formula, symmetry, case, method, thermopower of the undoped material at 900 K [uV/K]
Ag2MgGeTe4, I-42m, "temperature: 900, bands: hse06", "Boltzmann transport at a constant relaxation time (r²SCAN's bands fitted to HSE06's, with spin-orbit coupling)", -139
Bi1 Ge1 Te3, R-3, "temperature: 900, bands: hse06", "Boltzmann transport at a constant relaxation time (r²SCAN's bands fitted to HSE06's, with spin-orbit coupling)", -131
As4 Sn3, P-43m, "temperature: 900, bands: hse06", "Boltzmann transport at a constant relaxation time (r²SCAN's bands fitted to HSE06's, with spin-orbit coupling)", -220
Al2 Au3 Cu1 Ga2 Te8, P-4, "temperature: 900, bands: hse06", "Boltzmann transport at a constant relaxation time (r²SCAN's bands fitted to HSE06's, with spin-orbit coupling)", -287
Zr7I6Br8, R3, "temperature: 900, bands: hse06", "Boltzmann transport at a constant relaxation time (r²SCAN's bands fitted to HSE06's, with spin-orbit coupling)", 70
ZrIBr, Cm, "temperature: 900, bands: hse06", "Boltzmann transport at a constant relaxation time (r²SCAN's bands fitted to HSE06's, with spin-orbit coupling)", 46